* scandium oxide bromide (ScOBr) (C2/m): r2SCAN+D4 (remark: or more) largest principal value of the conduction-band effective mass tensor 50 m0